Computed values

Compound	System	Method	Remark	Reaction barrier measured from the adsorbed reactant [eV]
splitting of surface-bound OH into adsorbed hydrogen and oxygen atoms on Mo(110)	-	rev-vdW-DF2	this method missed its lab check	0.65
HCOOH* dissociation to CHOH* and O* on the PhEt-covered Ru(0001) surface (1.3 PhEt/nm²)	1.59 nm² cell, PhEt: ethylbenzene	rev-vdW-DF2	this method missed its lab check on clean surfaces' barriers	0.49